Simulation summary

At the rev-vdW-DF2//r²SCAN+rVV10 level, the ligand transfer F* + Htfac → tfac* + HF (tfac = trifluoroacetylacetonate), which hands tfac to a top Hf atom (originally bonded to 5 F and 3 O) on fluorinated monoclinic HfO2(-111), with 18.3 F per nm² (1.31 nm² cell) (remark: not checked against measurements; the starting site has a lower form; the surface is metastable, as it has a lower form) shows a binding energy of the reactant on the surface before reaction (negative if bound) of -0.77 eV, a ΔE$_{rxn}$ (separated reactants → separated products) of -0.06 eV and a reaction energy before product desorption, relative to the separated reactants of 0.79 eV.
According to r²SCAN, cleavage fracture on a (0001) plane decorated with Pt_Ru substitutional defects in Ru (elemental ruthenium) in P6$_{3}$/mmc, hexagonal (Pt coverage 3.95 atoms nm⁻² or 1 per 4 primitive 1×1 cells, no net cell charge, cleavage through a 2.13 Å interlayer gap) (remark: not checked against measurements) has a relaxed work of separation W$_{sep}$ (both surfaces combined) of 5.22 J m⁻².
At the HSE level, the hafnium-lithium pair (Hf$_{Si}$–Li$_{i}$) in quartz (silicon(IV) oxide) in P3$_{2}$21, trigonal (charge 0, spin 1/2, about C2 symmetry, nucleus: Si with 4 O at 1.60 to 1.63 Å, 3.17 Å from the atom with the most spin, mean of 2 alike) (remark: this charge is never the stable one; the isotropic part lacks core polarization) shows a Fermi-contact hyperfine coupling a for silicon-29 of 1.88 MHz and a b(²⁹Si) (A∥ = a + 2b) of 0.24 MHz.
At the r²SCAN+rVV10 level, 4-atom Zn cluster on H-covered Si(100)-(2×1), each dimer atom bearing one H (before reaction with the surface) (remark: this method missed its lab check) shows an energy difference between heaped or upright and flat-lying structures (former minus latter) of -0.07 eV.
According to LAK on r²SCAN geometries, an O atom (neighbours Ga at 1.88 Å (which has 3 O), Ga at 1.92 Å (5 O), Ga at 1.93 Å (5 O); 2.91 Å from the defect) at an O vacancy with one H 2.8 Å away (charge -1; as H on metal; the missing O was bonded to 3 Ga; the metals nearest to the vacant site are Ga at 1.5 Å, Ga at 1.7 Å, Ga at 2.2 Å, Ga at 3.2 Å and Ga at 3.3 Å) in In-Ga-O in the amorphous phase (In:Ga at. ratio 1:5) (remark: such values missed their lab check; a learned potential made the glass; metals trap two of the electrons, and in HSE06 such forms are almost never as stable as charge +1) has a ¹⁷O QCC (C_Q) of 4.86 MHz and an asymmetry parameter η of the electric field gradient tensor of 0.12.
According to r²SCAN+rVV10, Al,H-codoped t-HfO$_{2}$ (P42/nmc) with 3.12% Al on the cation sublattice and 1.56% H on the anion sublattice (σ = 0, single SQS configuration, Hf$_{31}$AlO$_{63}$H) (remark: the tetragonal cell is distorted, and is tetragonal only on average) has a volume per cation site of 33.16 Å^3.
At the r²SCAN ΔSCF on r²SCAN+rVV10 geometries level, a Se atom (in HSe; bonded to H, and to Zr of the surface; accepting 2 H bonds from O) of reacted H2Se (split into HSe (on Zr) and H (on O)) on surface-hydroxylated m-ZrO$_{2}$($\bar{1}$11) (4.5 OH_br/nm²) (surface concentration Γ = 0.75 nm⁻²) (remark: its lab check passed, but had no case like this; its calibration, in a metal, may not carry over; other products may be lower) shows a Se 3d5/2 BE (vs. E$_{vac}$ of the adsorbate-free surface, one-point calibration to experiment) of 58.84 eV.